Simulation summary

| Crystal | Symmetry | System | Method | Remark | Result |
|---|---|---|---|---|---|
| ordered YCuSe0.75S0.25Te | Pm, #6 | - | DFT (r2SCAN) | - | harmonic average of the effective mass of holes over crystal directions 0.387 m_e |
| In3GaAl3P7 | R3m, #160 | -2% biaxial strain parallel to (0001) | DFT-PBEsol | - | harmonic average of the effective mass of holes over crystal directions 0.292 m_e; energy relative to the unstrained structure 9.469 meV atom⁻¹; avg. in-plane stress (+ = tension) -3.427 GPa |
| ordered Hf0.5Zr0.5O3 | Pm, #6 | - | AK13 | doubtful | harmonic average of the effective mass of holes over crystal directions 6.335 m_e |
| ordered Hf0.75Zr0.25O2 | R-3m, #166 | - | LAK | - | harmonic average of the effective mass of holes over crystal directions 0.719 m_e |
| Lu2OS2 | P21/c, #14 | at p = 5 GPa | DFT-PBEsol | - | harmonic average of the effective mass of holes over crystal directions 0.649 m_e |
| 2H-InAgO2 | - | - | r²SCAN-L | doubtful | harmonic average of the effective mass of holes over crystal directions 2.699 m_e |
| La2AgAuO4 | P-1, #2 | ε_[010] = -1%, uniaxial | hybrid DFT (HSE06) | doubtful | harmonic average of the effective mass of holes over crystal directions 0.866 m_e |
| Li8AgAuBr6 | Immm, #71 | - | DFT (r2SCAN) | - | harmonic average of the effective mass of holes over crystal directions 0.372 m_e |
| LaAlTiO5 | C2/c, #15 | fixed LaAlSiO5 cell | DFT-PBEsol | - | harmonic average of the effective mass of holes over crystal directions 2.821 m_e; 50th-percentile optical transition energy 8.224 eV |
| ordered LiAl0.5Ga0.5S0.5Se1.5 | P1, #1 | - | AM05 | - | harmonic average of the effective mass of holes over crystal directions 0.556 m_e |
| Hf2Pt2GaBi | P-4m2, #115 | - | DFT-PBEsol | - | harmonic average of the effective mass of holes over crystal directions 0.419 m_e; shear modulus (VRH average) 59.43 GPa; Hill Young's modulus E_H 157.2 GPa; elastic stiffness c11 235.6 GPa; elastic stiffness c12 91.17 GPa |
| Na4CdAs2 | R-3m, #166 | +2.4% biaxial strain parallel to (0001) | GLLB-SC | - | harmonic average of the effective mass of holes over crystal directions 0.869 m_e |
| ordered ZnSe0.25Te0.5S0.25 | Cm, #8 | ε_[001] = +1.6%, uniaxial | DFT (r2SCAN) | - | harmonic average of the effective mass of holes over crystal directions 0.321 m_e; energy relative to the unstrained structure 1.351 meV atom⁻¹; uniaxial stress (tension positive) 1.150 GPa |
| SiF4 | C2/c | - | rev-vdW-DF2 | doubtful | harmonic average of the effective mass of holes over crystal directions 7.137 m_e |
| HfTiPtS6 | Cm, #8 | - | BEEF-vdW | - | harmonic average of the effective mass of holes over crystal directions 1.122 m_e |
| NaBrF2 | R-3m, #166 | at p = 15 GPa | GLLB-SC | doubtful: the differences between the cells may be largely numerical noise or rounding | harmonic average of the effective mass of holes over crystal directions 0.902 m_e |